{"formula": "ZrCu₂Ni₂Ga", "sg": "No. 44", "xc": "WC", "remark": "doubtful: it includes the strain energy of another functional's geometry", "E_mix (ref. ZrNi₄Ga and ZrCu₄Ga, both F4̄3m) [meV/atom]": -19.78}